Within r2SCAN+U, by a search for non-collinear orders, rhombohedral Fe3MoO6 in R3 is found to have a net magnetic moment (non-collinear calculation) of 2.00 μB per formula unit.